First-principles data

HSE06 on r2SCAN geometries run on a-InGaZnO₄ (cooling rate 3 K/ps), In atom (neighbours O at 2.05, 2.09, 2.12, 2.21, 2.40 and 2.42 Å; nearest metal Zn at 3.12 Å; 3.22 Å from the defect) at interstitial H (charge 0; as H on metal; nearest metals Zn at 1.8 Å, Ga at 2.2 Å, Zn at 2.4 Å, Zn at 2.6 Å and Ga at 2.7 Å) (remark: a learned potential made the glass; this form is never the stable one in HSE06) finished: spin-up minus spin-down s-electron count in the atomic PAW sphere = -0.001 electrons, α minus β p-electron population in the atom's PAW sphere = -0.001 electrons, d-projected spin population within the atomic PAW sphere = 0.000 electrons